First-principles data

harmonic transition-state theory on RPBE//rev-vdW-DF2 gives the reaction tmm* → CH2C(CH)CH2* + H* on Si-terminated tetragonal WSi2(112) (tmm: trimethylenemethane) a log10(k$_1$/s⁻¹), forward step, T = 200 °C of -1.2, a log10(k$_1$/s⁻¹), forward step, T = 300 °C of 1.2, a log10(k$_1$/s⁻¹), forward step, T = 400 °C of 3.0 and a 300 °C reverse rate constant per site at unit coverages, log10(k/s⁻¹) of 3.8.
harmonic transition-state theory on RPBE//rev-vdW-DF2 predicts that the Langmuir–Hinshelwood step cyclo[C(CC)CHCH(O)CHCHCH](a) + O(a) → cyclo[C(CC)CCH(O)CHCHCH](a) + OH(a) over Mo(111) has a log10 of the forward reaction rate per site in s⁻¹ at unit coverages and 200 °C of 0.5, a log10 of the forward reaction rate per site in s⁻¹ at unit coverages and 300 °C of 2.7, a log10 of the forward reaction rate per site in s⁻¹ at unit coverages and 400 °C of 4.3 and a 300 °C reverse rate constant per site at unit coverages, log10(k/s⁻¹) of 2.9.
harmonic transition-state theory on optB88-vdW//rev-vdW-DF2 predicts that the reaction H2* → 2 H* on Si-terminated C49-TiSi2(021) (axes a < c < b) (remark: the same calculation in rev-vdW-DF2 missed its lab check on barriers; DFT didn't follow the whole path) has a log10(k$_1$/s⁻¹), forward step, T = 200 °C of 8.0, a log10(k$_1$/s⁻¹), forward step, T = 300 °C of 8.4, a log10(k$_1$/s⁻¹), forward step, T = 400 °C of 8.6, a 300 °C reverse rate constant per site at unit coverages, log10(k/s⁻¹) of 5.9 and a log10 of the fraction of gas-phase collisions with the surface that lead to reaction at 300 °C of -2.6.
harmonic transition-state theory on r2SCAN+rVV10//rev-vdW-DF2 gives the reaction Ru(Me-amd)2(CO)2* → Ru(CH3NC(CH3)NCH2)(Me-amd)(CO)2* + H* on Ru(10-11) (Me-amd: N,N'-dimethylacetamidinate) (remark: the same calculation in rev-vdW-DF2 missed its lab check on barriers) a log10(k$_1$/s⁻¹), forward step, T = 200 °C of 9.8, a log10(k$_1$/s⁻¹), forward step, T = 300 °C of 10.2, a log10(k$_1$/s⁻¹), forward step, T = 400 °C of 10.4, a 300 °C reverse rate constant per site at unit coverages, log10(k/s⁻¹) of 3.8 and a log10 of the fraction of gas-phase collisions with the surface that lead to reaction at 300 °C of 0.0.
harmonic transition-state theory on rev-vdW-DF2 predicts that the reaction Al(N(CH3)2)* → Al* + N(CH3)2* on Al-terminated γ-TiAl(110) (remark: this method missed its lab check on barriers) has a log10(k$_1$/s⁻¹), forward step, T = 200 °C of 3.6, a log10(k$_1$/s⁻¹), forward step, T = 300 °C of 5.4, a log10(k$_1$/s⁻¹), forward step, T = 400 °C of 6.7 and a 300 °C reverse rate constant per site at unit coverages, log10(k/s⁻¹) of 8.9.
harmonic transition-state theory on rev-vdW-DF2 predicts that the reaction IrCl₃* + Si* → IrCl₂* + SiCl* on the Ir(111) surface (remark: this method missed its lab check on barriers; the barrier may be too low, as DFT didn't follow the whole path; a lower minimum lies just before the saddle) has a log10 of the forward reaction rate per site in s⁻¹ at unit coverages and 200 °C of 12.0, a log10 of the forward reaction rate per site in s⁻¹ at unit coverages and 300 °C of 12.1 and a log10 of the forward reaction rate per site in s⁻¹ at unit coverages and 400 °C of 12.1.
harmonic transition-state theory on optB88-vdW//rev-vdW-DF2 gives the reaction NH3* + F* → NH2* + HF* on Al/Rh-terminated RhAl(110) (remark: the same calculation in rev-vdW-DF2 missed its lab check on barriers; a lower minimum lies just before the saddle) a log10 of the forward reaction rate per site in s⁻¹ at unit coverages and 200 °C of 0.5, a log10 of the forward reaction rate per site in s⁻¹ at unit coverages and 300 °C of 2.4 and a log10 of the forward reaction rate per site in s⁻¹ at unit coverages and 400 °C of 3.7.
harmonic transition-state theory on rev-vdW-DF2 gives the reaction Al(C2H5)(Cp)* → Al(C2H5)* + (Cp)* on Al/Ni-terminated NiAl(110) (remark: this method missed its lab check on barriers; no saddle was found on the path) a log10(k$_1$/s⁻¹), forward step, T = 200 °C of 10.1, a log10(k$_1$/s⁻¹), forward step, T = 300 °C of 10.6, a log10(k$_1$/s⁻¹), forward step, T = 400 °C of 11.0 and a 300 °C reverse rate constant per site at unit coverages, log10(k/s⁻¹) of 10.4.